{"formula": "AlBiS3", "sg": "P21/m, #11", "xc": "mTASK", "calculated bandgap energy [eV]": 2.56}